[PBEsol] antifluorite Be2B: calculated band gap = 0.00 eV
[HSE06] monoclinic FeRuP8 [C2]: calculated band gap = 1.73 eV
[r²SCAN+U] KNiO2 [P-3m1]: calculated band gap = 1.25 eV
[HSE06] triclinic Rb12Th6Se19 [P1]: calculated band gap = 3.12 eV
[HSE06] Zr3O3N2 [Cmcm]: calculated band gap = 4.10 eV
[r²SCAN] hexagonal Ni3GaGe2 [P6/mmm]: calculated band gap = 0.00 eV
[r²SCAN] orthorhombic ThCoGe [Pnma]: calculated band gap = 0.00 eV
[r²SCAN+rVV10] monoclinic (OF2)(PF5) [P2_1]: calculated band gap = 3.73 eV